TaNbBi<sub>2</sub>P<sub>2</sub> in Pm was studied in mBEEF, where its near-Fermi-level density of states (DOS, window half-width ≈ 0.4 eV) equals 0.461 states/eV per atom.
Within LAK, Pt<sub>2</sub>NiZn in Pmmm (spin-polarized, FM) is found to have a near-Fermi-level density of states (DOS, window half-width ≈ 0.4 eV) of 0.524 states/eV per atom, a spin polarisation of the electronic states near the Fermi level of -52.06 % and a highest spin magnetic moment among all atomic sites of 1.114 μ_B.
Within DFT (LDA), MoRuCoAl<sub>9</sub> in R3 is found to have a near-Fermi-level density of states (DOS, window half-width ≈ 0.4 eV) of 0.404 states/eV per atom, a spin polarisation of the electronic states near the Fermi level of -29.20 % and a highest spin magnetic moment among all atomic sites of 0.828 μ_B.
NbRhPtPd in P4mm (lattice fixed to that of CrRhPtPd) was studied in r2SCAN+rVV10, where its near-Fermi-level density of states (DOS, window half-width ≈ 0.4 eV) equals 0.758 states/eV per atom.